crystal & symmetry & system & theory & calculated band gap [eV] & experimental value \\
\hline
Hf3TiO8 & P-4m2 & - & GW (G0W0 from PBE) & 3.91 & - \\
ordered AlP$_{0.5}$Sb$_{0.5}$ & R3m, rhombohedral & - & LDA & 0.21 & - \\
β-Ge3N4 & P63/m & started as P63 & HSE06@PBE & 3.63 & - \\
GeNiPdSi & Pmn2$_1$, orthorhombic & - & revPBE & 0.00 & - \\
Ag$_2$BaTe$_4$Zr & Cmm2, orthorhombic & - & r2SCAN & 1.54 & - \\
MAX-phase CGeTi$_2$ & - & +3% strain applied along the [0001] axis & LDA & 0.00 & unstrained CGeTi2 (P63/mmc): band gap 0 eV (a metal, no gap) \\
CNb$_2$P & Pmc2$_1$, orthorhombic & external pressure of 4.5 GPa & optB88-vdW & 0.00 & - \\
AlAsInP & Pm, monoclinic & using the InGaPAs cell parameters & PBEsol & 1.02 & - \\
Hg5S2SeTe2 & I4mm & - & optB88-vdW & 0.00 & - \\
Al$_3$AsBi$_3$In & Cm, monoclinic & biaxially strained by -1.2% in the (001) plane & PBEsol & 0.00 & - \\
α-magnesium antimonide & - & -0.8% strain applied along the [0001] axis & r²SCAN+SOC & 0.42 & unstrained Mg3Sb2 (hexagonal, P-3m1): band gap 0.82 eV \\
MoS$_4$Se$_4$W$_3$ & Pm, monoclinic & -0.75% strain applied along the [010] axis & HSE06@PBE & 1.20 & - \\